rhombohedral ZrTiN2 (#166), -1.5% (0001) biaxial strain; GGA-PBEsol; average volume per atom 10.4 Å³ per atom
Pd2GeSi (P21/m); GGA-PBE; formation energy from the elements -0.47 eV atom⁻¹
cubic Sr2PbZrO6 (#225); SCAN; average volume per atom 14.7 Å³ per atom
lithium niobate-type ZnGeO3, +2% (10-10) biaxial strain; LDA; directionally averaged hole effective mass (harmonic mean) 2.320 m_0; strain-induced change in total energy 8.657 meV atom⁻¹; average in-plane stress (σ_xx + σ_yy)/2 (tensile > 0) 7.280 GPa
monoclinic Cu2GaAlO4 (#12), -1.5% (001) biaxial strain; GGA-PBE (remark: doubtful); ε_⊥ (normal to the (001) plane) 1.167 %
HCoO2 (Pmn21), on the lattice of HFeO2; PBEsol+U; theoretical energy band gap 1.14 eV
trigonal TaNbVN3 (#156); r²SCAN; average volume per atom 10.1 Å³ per atom
trigonal CoIrNiSi6 (#156); r²SCAN; mass per unit volume 6.522 g cm⁻³; mean nearest-neighbour (NN) spacing 2.313 Å; a 3.848 Å; c 9.499 Å; average of the 8 shortest interatomic distances from the Ir site 2.432 Å
orthorhombic PbSi2C3 (#44); PBEsol+D3(BJ); m_e* 0.28 m_0
rhombohedral MgCdSSe (#160), under uniaxial strain of +0.75% in the [11-20] direction; GGA-PBEsol; c 20.24 Å; mass per unit volume 4.047 g cm⁻³; mean nearest-neighbour (NN) spacing 2.494 Å; shortest S–neighbor distance in the first coordination shell 2.440 Å; maximum first-shell bond length around sulfur 2.545 Å; average transverse strain -0.275 %
hexagonal SrMg4Hf (#187); r²SCAN; average DOS within approximately ±0.4 eV of the Fermi level 0.910 states/eV per atom
GaI3, 2D form; GGA-PBE; mean nearest-neighbour (NN) spacing 2.820 Å; distance between the outermost atomic planes 3.268 Å; a 7.137 Å; average of the 6 shortest interatomic distances from the Ga site 2.820 Å
rhombohedral Sb2Te3 (#166); vdW-DF-cx; theoretical energy band gap 0.00 eV [lab value: band gap = 0.3 eV (rhombohedral)]
monoclinic Ba2LaSbO6 (#12), at 3 GPa; HSE06@PBE; theoretical lowest direct bandgap 6.136 eV
orthorhombic Sn2SSe (#31); r²SCAN (remark: doubtful); m_e* 0.19 m_0
monoclinic Li2SnCSiO7 (#11); GGA-PBE (remark: doubtful: it includes the strain energy of another functional's geometry); formation energy from the elements -1.90 eV atom⁻¹
WMo3S6Se2 (Cm); PET-OMAD-S+D3(BJ) (machine-learned potential) (remark: without LO-TO splitting); highest Γ-point phonon frequency 452 1/cm
rhombohedral Tl4As3 (#166), at the lattice parameters of Sn4As3; GGA-PBEsol (remark: doubtful); average DOS within approximately ±0.2 eV of the Fermi level 0.533 states/eV per atom
WMoS2Se2 (P-6m2); LDA (remark: doubtful: it includes the strain energy of another functional's geometry); formation energy from the elements -0.84 eV atom⁻¹
monoclinic AlIn2GaN4 (#8); GGA-PBE (remark: doubtful); average high-frequency dielectric constant 7.029; isotropically averaged refractive index n(λ → ∞) 2.651
MnNiP2S6, sheet, +1% uniaxial strain along a shortest lattice vector; GGA-PBE; mean nearest-neighbour (NN) spacing 2.146 Å; distance between the outermost atomic planes 3.171 Å; shortest Mn–neighbor distance in the first coordination shell 2.594 Å; maximum first-shell bond length around manganese 2.609 Å; in-plane transverse strain -0.282 %
Al3SbAs2 (P3m1), -3% biaxial strain in the (0001) plane; PBEsol+D3; theoretical energy band gap 0.21 eV
tetragonal Sr2Ti2Sb2OF2 (#139), at the lattice parameters of Sr2Ti2As2OF2; BLYP; average DOS within approximately ±0.2 eV of the Fermi level 0.431 states/eV per atom
monoclinic CdZn3STe3 (#6), +2% (001) biaxial strain; Stillinger-Weber (force field); average volume per atom 27.9 Å³ per atom